Ba2 Mg1 Sr1 (P4/mmm) was studied in PET-MAD-S 1.6 (machine-learned potential), where its bulk modulus equals 10 GPa.